First-principles data

ZnNi4O5 (Immm) / r2SCAN+U / elastic constant (C44) 92.0 GPa / elastic constant (C55) 110 GPa / elastic constant (C66) 92.3 GPa
PaBr11 (P-1, triclinic) / r2SCAN+rVV10 / elastic constant (C44) 3.6 GPa / elastic constant (C55) 8.8 GPa / elastic constant (C66) 7.0 GPa / elastic constant (C14) -1.3 GPa / elastic constant (C15) -1.8 GPa / elastic constant (C16) -3.6 GPa
Bi2InSr2 (Cmc21, orthorhombic) / r2SCAN+rVV10 / elastic constant (C44) 11.6 GPa / elastic constant (C55) 17.3 GPa / elastic constant (C66) 14.2 GPa
Y6GeSi2S3 (C2/m) / r2SCAN meta-GGA / elastic constant (C44) 65.6 GPa / elastic constant (C55) 41.7 GPa / elastic constant (C66) 39.5 GPa / elastic constant (C15) 9.6 GPa / elastic constant (C25) -3.4 GPa / elastic constant (C35) -11.0 GPa
Pd2ZrSi2 (Cmc21, orthorhombic) / r2SCAN meta-GGA / elastic constant (C44) 66.4 GPa / elastic constant (C55) 79.0 GPa / elastic constant (C66) 86.1 GPa
Ba3Nb2O18P4 (P-1, triclinic) / r2SCAN meta-GGA / elastic constant (C45) 10.6 GPa / elastic constant (C46) 5.4 GPa / elastic constant (C56) -4.1 GPa
Ga2Y4Ge5 (P2/m, monoclinic) / r2SCAN meta-GGA / elastic constant (C11) 162 GPa / elastic constant (C12) 50.0 GPa / elastic constant (C13) 43.9 GPa / elastic constant (C22) 150 GPa / elastic constant (C23) 42.8 GPa / elastic constant (C33) 161 GPa
GaCuCl4 (P-42c, tetragonal) / r2SCAN meta-GGA / elastic constant (C11) 19.4 GPa / elastic constant (C12) 6.7 GPa / elastic constant (C13) 14.6 GPa / elastic constant (C33) 29.2 GPa / elastic constant (C44) 12.4 GPa / elastic constant (C66) 6.0 GPa
CsYZnSe3 (Cmcm) / r2SCAN+rVV10 / elastic constant (C44) 10.1 GPa / elastic constant (C55) 24.8 GPa / elastic constant (C66) 17.8 GPa
InPd2RhSc4 (R-3m, rhombohedral) / r2SCAN meta-GGA / elastic constant (C11) 162 GPa / elastic constant (C12) 93.2 GPa / elastic constant (C13) 76.6 GPa / elastic constant (C33) 179 GPa / elastic constant (C44) 26.0 GPa / elastic constant (C14) -0.3 GPa
Ca2LaS3 (Immm) / r2SCAN meta-GGA / elastic constant (C11) 119 GPa / elastic constant (C12) 24.6 GPa / elastic constant (C13) 59.5 GPa / elastic constant (C22) 161 GPa / elastic constant (C23) 23.4 GPa / elastic constant (C33) 120 GPa
InSn2Bi (Pmmn) / r2SCAN+rVV10 / elastic constant (C11) 93.4 GPa / elastic constant (C12) 8.6 GPa / elastic constant (C13) 60.9 GPa / elastic constant (C22) 137 GPa / elastic constant (C23) 11.9 GPa / elastic constant (C33) 92.2 GPa
ReLiO4 (P-1, triclinic) / r2SCAN meta-GGA / elastic constant (C11) 64.6 GPa / elastic constant (C12) 25.5 GPa / elastic constant (C13) 15.8 GPa / elastic constant (C22) 52.9 GPa / elastic constant (C23) 15.0 GPa / elastic constant (C33) 44.2 GPa
Hf2CS MAX phase (P63/mmc) / r2SCAN meta-GGA / elastic constant (C11) 338 GPa / elastic constant (C12) 91.5 GPa / elastic constant (C13) 110 GPa / elastic constant (C33) 353 GPa / elastic constant (C44) 151 GPa
VZr4N4 (I4/m, tetragonal) / r2SCAN meta-GGA / elastic constant (C11) 362 GPa / elastic constant (C12) 130 GPa / elastic constant (C13) 83.6 GPa / elastic constant (C33) 470 GPa / elastic constant (C44) 118 GPa / elastic constant (C66) 134 GPa
C4H14Cl2NO8Sm (P21, monoclinic) / r2SCAN+rVV10 / elastic constant (C11) 51.7 GPa / elastic constant (C12) 14.5 GPa / elastic constant (C13) 25.4 GPa / elastic constant (C22) 23.6 GPa / elastic constant (C23) 17.2 GPa / elastic constant (C33) 55.9 GPa
CuCdCl4·4H2O (P-1, triclinic) / r2SCAN+rVV10 / elastic constant (C24) 1.4 GPa / elastic constant (C25) -2.4 GPa / elastic constant (C26) -2.2 GPa / elastic constant (C34) -0.6 GPa / elastic constant (C35) -9.8 GPa / elastic constant (C36) 1.7 GPa
C12H8CdN8 (C2/c, monoclinic) / r2SCAN+rVV10 / elastic constant (C44) 4.2 GPa / elastic constant (C55) 9.4 GPa / elastic constant (C66) 5.9 GPa / elastic constant (C15) 5.9 GPa / elastic constant (C25) 0.2 GPa / elastic constant (C35) -4.8 GPa
Ga2CoF9 (C2/m, monoclinic) / r2SCAN+U / elastic constant (C46) -42.9 GPa
WLa2BaO7 (P21/c, monoclinic) / r2SCAN meta-GGA / elastic constant (C11) 138 GPa / elastic constant (C12) 73.0 GPa / elastic constant (C13) 78.3 GPa / elastic constant (C22) 174 GPa / elastic constant (C23) 69.2 GPa / elastic constant (C33) 202 GPa
Ca3Ag4Zn2 (C2/m) / r2SCAN meta-GGA / elastic constant (C11) 69.5 GPa / elastic constant (C12) 47.0 GPa / elastic constant (C13) 33.7 GPa / elastic constant (C22) 88.8 GPa / elastic constant (C23) 44.3 GPa / elastic constant (C33) 71.6 GPa
Cu4ZrSc2Si4 (Immm, orthorhombic) / r2SCAN meta-GGA / elastic constant (C11) 256 GPa / elastic constant (C12) 88.2 GPa / elastic constant (C13) 67.3 GPa / elastic constant (C22) 250 GPa / elastic constant (C23) 78.6 GPa / elastic constant (C33) 272 GPa
BaCuFeF7 (C2) / r2SCAN+U / elastic constant (C44) 23.9 GPa / elastic constant (C55) 31.6 GPa / elastic constant (C66) 23.9 GPa / elastic constant (C15) 2.9 GPa / elastic constant (C25) -1.4 GPa / elastic constant (C35) 6.0 GPa
InY3N2 (P63/mmc, hexagonal) / r2SCAN meta-GGA / elastic constant (C11) 209 GPa / elastic constant (C12) 63.9 GPa / elastic constant (C13) 53.8 GPa / elastic constant (C33) 205 GPa / elastic constant (C44) 64.3 GPa